First-principles data

(Se$_4$)(SO$_3$F)$_2$ (space group P$\bar{1}$) was studied in HSE06+D3, where its calculated minimum direct band gap equals 1.80 eV, its calculated density equals 3.58 g/cm3 and its ΔE vs. competing phases equals -22 meV/atom.

InAsSe$_3$ (space group Pnma) was studied in r²SCAN+rVV10, where its calculated density equals 5.28 g/cm3, its ΔE vs. competing phases equals 55 meV/atom and its cohesive energy per atom equals 3.11 eV/atom.

Within r2SCAN, the (110) surface of LiAu2Sn (space group Fm-3m) is found to have a workfunction of 4.1 eV.

SnSbTe (space group P3m1) was studied in r²SCAN+rVV10 (remark: without spin-orbit coupling), where its calculated E$_g$ equals 0.1 eV.

calcium perrhenate (space group P$\bar{3}$) was studied in r²SCAN0, where its total magnetic moment per atom equals 0.0 Bohr magnetons per atom.

Ba$_2$SrOs$_3$Ir$_3$B$_6$ (space group I$\bar{4}$m2) was studied in r2SCAN, where its volume equals 18 Å^3/atom.

K$_2$CuVSe$_2$S$_2$ (space group C2) (temperature: 300) was studied in Boltzmann equation in r²SCAN, where its orientationally averaged κ$_{lat}$ at 300 K from r2SCAN equals 0.57 W m-1 K-1, its 300 K lattice thermal conductivity (LTC) in the lowest-κ direction from r2SCAN Boltzmann transport calculations equals 0.35 W m-1 K-1, its ratio of largest to smallest principal lattice thermal conductivity at 300 K from the phonon Boltzmann equation at the r²SCAN level equals 2.64, its ⟨Γ/ω⟩ (phonon BTE, r2SCAN, 300 K) equals 6.78 % and its fractional contribution of intermode tunnelling to κ$_{ph}$ at T = 300 K from the phonon Boltzmann equation in r2SCAN equals 22.64 %.

Mn$_4$CuGa$_2$ (space group I4/mmm) was studied in r2SCAN, where its total magnetic moment per atom equals 0.0 Bohr magnetons per atom.

Hg$_9$Al$_2$Ge$_4$F$_{24}$ (space group P$\bar{1}$) (wavelength: 633, thickness: 10) was studied in r²SCAN+D4, where its a* (+ red, − green) equals 6, its b* equals -12, its chroma √(a*² + b*²) equals 13, its solar absorptivity of a planar surface equals 61 %, its luminous transmittance in daylight (10 nm film) equals 60 % and its photon-energy span of the hyperbolic band equals 0.84 eV.

Within HSE06, BO (space group I-42d) is found to have a calculated minimum direct band gap of 4.85 eV.

GdAgTi$_2$O$_6$ (space group Pmn2$_1$) was studied in r2SCAN, where its calculated density equals 6.67 g/cm3, its ΔE vs. competing phases equals 50 meV/atom and its cohesive energy per atom equals 6.28 eV/atom.

Within r²SCAN+U, V2SiO5 (space group Fddd) (remark: without scattering by spins) is found to have a lattice thermal conductivity along the a axis at 300 K from the Boltzmann transport equation with r2SCAN+U of 16.96 W m-1 K-1, a lattice contribution to the thermal conductivity along b at 300 K (Peierls–Boltzmann equation, r2SCAN with a Hubbard U correction) of 15.78 W m-1 K-1, a lattice thermal conductivity along the c axis at 300 K (BTE, r2SCAN+U) of 6.87 W m-1 K-1, a r2SCAN+U Boltzmann-transport lattice thermal conductivity κ$_l$ along the highest-κ direction at 300 K of 16.96 W m-1 K-1 and a directionally averaged isotopically pure lattice thermal conductivity κ$_{lat}$ at 300 K from the Boltzmann transport equation with r²SCAN+U of 13.22 W m-1 K-1.

Within r2SCAN, Tl$_2$MgNiAl$_{14}$F$_{48}$ (space group R3m) (temperature: 300) is found to have a four-phonon contribution to the total scattering rate of heat-carrying phonons at 300 K (BTE, r2SCAN) of 9.2 % and a r2SCAN BTE mean free path Λ$_{50}$ at 50% thermal conductivity accumulation at 300 K of 7.1 nm.

Sc$_6$Fe$_{16}$Ga$_7$Ge (space group Fm$\bar{3}$m) was studied in r2SCAN, where its modulus of rigidity equals 42 GPa and its Young's modulus E equals 113 GPa.

Within r2SCAN, CsK$_2$Fe$_8$Te$_8$ (space group Cm) is found to have a maximum on-site magnetic moment of 3.14 μB, a magnetisation μ$_{0M}$ of 0.00 T, an abs(P(E$_F$)) of 0.00 % and a lowest energy among non-FM spin configurations, referenced to FM of -103 meV per magnetic atom.

Within r²SCAN+rVV10, a (10$\bar{1}$2)-oriented surface of 2H-gallium antimonide (remark: may be polar) is found to have a surface energy per unit area of 0.8 J m-2.